Computed values

compound; symmetry; theory; result
YAgSi; P-62m; r2SCAN; "interband contribution to ε2 at 3 eV 19; interband contribution to ε2 at 5 eV 7.3"
Cu2ZnIn intermetallic; P4/mmm; r2SCAN; "width of the hyperbolic region 0.08 eV; avg. Im ε_inter for λ from 800 to 2500 nm 14"